Computed values

crystal & symmetry & functional & remark & energy of mixing ΔE_mix (reference states: SrBi2O6 and BaBi2O6, both in space group P-31m) [meV atom⁻¹] \\
\hline
BaSrBi4O12 & C2/m & r2SCAN+rVV10 & doubtful: it includes the strain energy of another functional's geometry & 6.359 \\